First-principles data

When the (0001) surface of In$_2$Hf$_3$S$_6$ (space group No. 162) is calculated with r²SCAN (remark: on (0001), next to In and S), the barrier to splitting gaseous H2 in r2SCAN is 2.13 eV and the transition-state energy for splitting H2 in r2SCAN is 2.13 eV.
We ran r²SCAN on the (131) surface of CaNiGe$_2$ (space group No. 63) (remark: on (131), with the saddle 0.21 eV below the gas) and found that its barrier to splitting gaseous H2 in r2SCAN is 0 eV.
When the (10-110) surface of MgTi$_4$C$_2$N$_3$ (space group No. 166) is calculated with r²SCAN (remark: on (1 0 −1 10), next to C and Ti), the barrier to splitting gaseous H2 in r2SCAN is 0.5 eV, the barrier to splitting adsorbed H2 in r2SCAN is 0.62 eV, the transition-state energy for splitting H2 in r2SCAN is 0.50 eV and the energy of H2's fragments side by side in r2SCAN is 0.32 eV.
When the (0001) surface of Ni5Cu6Ga (space group P63) is calculated with r²SCAN (remark: on the Ni2Ga side of (0001), nearest to Ni), the barrier to splitting gaseous H2 in r2SCAN is 0.1 eV.
When the (001) surface of Rh$_3$In$_2$Al (space group No. 10) is calculated with r²SCAN (remark: on (001), nearest to Rh), the barrier to splitting gaseous H2 in r2SCAN is 0.14 eV.
We ran r²SCAN on the (110) surface of β-HgS (space group F-43m) (remark: on (110), next to Hg and S) and found that its barrier to splitting gaseous H2 in r2SCAN is 0.89 eV, its transition-state energy for splitting H2 in r2SCAN is 0.89 eV and its energy of H2's fragments side by side in r2SCAN is 0.20 eV.
When the (110) surface of Ni2Cu2Zn3Ge (space group Pn-3m) is calculated with r²SCAN (remark: on the NiCuZnGe side of (110), next to Ni), the barrier to splitting gaseous H2 in r2SCAN is 0.18 eV.
When the (10-119) surface of Th$_9$In$_2$As$_8$ (space group No. 166) is calculated with r²SCAN (remark: on (1 0 −1 19), next to Th), the barrier to splitting gaseous H2 in r2SCAN is 0.22 eV, the barrier to splitting adsorbed H2 in r2SCAN is 0.43 eV and the transition-state energy for splitting H2 in r2SCAN is 0.22 eV.
We ran r²SCAN on the (001) surface of CaTiN$_2$ (space group No. 59) (remark: on (001), nearest to Ca and N) and found that its barrier to splitting gaseous H2 in r2SCAN is 0.09 eV, its barrier to splitting adsorbed H2 in r2SCAN is 0.17 eV and its transition-state energy for splitting H2 in r2SCAN is 0.09 eV.
When the (010) surface of Ti$_2$Si$_3$S (space group No. 63) is calculated with r²SCAN (remark: on (010), next to S and Ti), the barrier to splitting gaseous H2 in r2SCAN is 1.42 eV, the transition-state energy for splitting H2 in r2SCAN is 1.42 eV and the energy of H2's fragments side by side in r2SCAN is 1.11 eV.
When the (021) surface of HfNiH3 (space group Cmcm) is calculated with r²SCAN (remark: on (021), nearest to Ni), the barrier to splitting gaseous H2 in r2SCAN is 0.03 eV, the barrier to splitting adsorbed H2 in r2SCAN is 0.21 eV, the transition-state energy for splitting H2 in r2SCAN is -0.01 eV and the energy of H2's fragments side by side in r2SCAN is -0.07 eV.
We ran r²SCAN on the (112) surface of Ti$_2$AuGa$_5$ (space group No. 123) (remark: on (112), next to Ga and Ti) and found that its barrier to splitting gaseous H2 in r2SCAN is 0.15 eV, its barrier to splitting adsorbed H2 in r2SCAN is 0.57 eV, its transition-state energy for splitting H2 in r2SCAN is 0.15 eV and its energy of H2's fragments side by side in r2SCAN is -0.10 eV.